r²SCAN+D3(BJ) predicts that the neutral sulfur vacancy in RbNaZnS2 (C2/c) (supercell of 30 atoms) has a calculated largest Eg near the Fermi energy of 2.195 eV and a calculated E_LUMO − E_HOMO of 2.195 eV.
WC gives the (110) surface of MgY2 (P4/mmm) (10.3 Å film) an E_vac − EF of 2.53 eV.
DFT (r2SCAN) predicts that a (001) slab of Mg8Ga (I4/mmm) (film thickness 8.8 Å) has an E_vac − EF of 3.65 eV.
hybrid DFT (HSE06) predicts that HfCr3C2N2 (P-1) has an electronic density of states near the Fermi level (within about 0.4 eV) of 0.212 states/eV per atom.
DFT-PBEsol predicts that ordered Cd0.2Hg0.8Se0.8Te0.2 (I-4m2) has a mean atomic volume of 29.9 Å³/atom.
hybrid DFT (HSE06) gives the neutral barium vacancy in Ba2Pt5Ga4 (Fmmm) (supercell of 33 atoms) an electronic density of states near the Fermi level (within about 0.4 eV) of 0.291 states/eV per atom.
r²SCAN+rVV10 predicts that a (11-20) slab of CsScMnBr6 (P312) (film thickness 13.6 Å) has a largest atomic spin magnetic moment of 4.620 μ_B.
EAM (force field) gives Ti8TaWCo6 (I4/mmm) a bulk modulus B0 of 137 GPa.
DFT (r2SCAN) predicts that VSn2O6 (C2/m) has a mean atomic volume of 11.8 Å³/atom.
hybrid DFT (HSE06) predicts that a neutral carbon interstitial in Zr2Ru3In (P4/mmm) (supercell of 24 atoms) has an electronic density of states near the Fermi level (within about 0.4 eV) of 0.234 states/eV per atom.
MS2 predicts that Mg5S3Se2 (Immm) (remark: doubtful: it includes the strain energy of another functional's geometry) has a heat of formation of -1.48 eV atom⁻¹.
DFT-PBEsol predicts that a (100) slab of FeCo8 (I4/mmm) (film thickness 3.7 Å) has an E_vac − EF of 4.46 eV.
DFT (r2SCAN) gives a substitutional potassium impurity at the strontium site in SrRuRhP2 (I-4m2) (substituted fraction x = 1/5) an a-axis lattice constant of 3.960 Å, a unit cell dimension c of 11.97 Å, a mean distance between the dopant and its 16 nearest neighbours of 3.461 Å and a lattice volume change on a per-atom basis of 1.152 %.
DFT (r2SCAN) predicts that a (010) slab of ordered In0.4Al0.6P0.2As0.8 (Cm) (film thickness 6.1 Å) has a conduction band minimum below the vacuum level of 4.71 eV.
DFT (r2SCAN) gives a (11-20) slab of InGa3BP5 (R3m) (film thickness 7.6 Å) a surface formation energy of 0.59 J/m2.
hybrid DFT (HSE06) predicts that a (100) slab of CoAu2Zn5 (~8 Å thick, indexed on the ordered crystal's axes, outermost Au replaced by Pt) has an E_vac − EF of 4.36 eV.